C7Sn [Cm] / GFN1-xTB (tight binding) (remark: doubtful: it relaxed to a cell whose proportions differ from the given one's by over 8%) / volume: 9 Å³ per atom
W3TaN4 [Amm2], (001) biaxial strain, ε = -1% / PET-OMAD-S (machine-learned potential) / volume: 10 Å³ per atom